crystal  space group  case  method  remark  result  measured
SnPtS4  -  sheet  GGA-PBEsol  -  cell parameter a 3.593 Å; b-axis lattice constant 6.205 Å; avg. NN distance r_NN 2.413 Å; thickness excluding van der Waals radii 2.799 Å; mean interatomic distance between platinum and its 6 nearest neighbouring atoms 2.386 Å  -
SnGeSi4  Imm2  (010) surface, 8.1 Å film, hydrogen-capped  PW91  doubtful: it includes the strain energy of another functional's geometry  excess energy per unit surface area vs. the bulk and free H₂ molecules 0.071 J m⁻²  -
PbGe₃STe₂Se  Pm  -  GGA-PBE  doubtful: it includes the strain energy of another functional's geometry  formation energy -0.20 eV per atom  -
orthorhombic FeSe₂  -  neutral interstitial Cu (Cuᵢ), supercell size: 24 atoms, chemical potential limit: Fe-rich  PET-OMat-S (machine-learned potential)  -  E_form 2.02 eV  -
TiSiC₂  P6₃mc  (11-20) face, t_film = 6.4 Å  PET-OMAD-S (machine-learned potential)  -  surface energy 1.92 J m⁻²  -
WMo3S4Se4  Cm  neutral Se vacancy (site 4 of 4), 24-atom cell, from the pure elements  PET-MAD-S 1.6+D3(BJ) (machine-learned potential)  -  E_form 2.92 eV  -
InBP₂  R3m  -  r²SCAN  doubtful: the average over energy may be far from the value at the Fermi level itself, and can even change the other way  density of electronic states g(E) within roughly 0.4 eV on either side of the Fermi level 0.051 states/eV per atom  -
3R-WS2  R3m  sheet, 2 layers  GGA-PBE  -  theoretical minimum vertical band gap 1.845 eV  bulk WS2 (3R, R3m): smallest direct gap 2.06 eV (77 K, A exciton transition energy, exciton binding not added)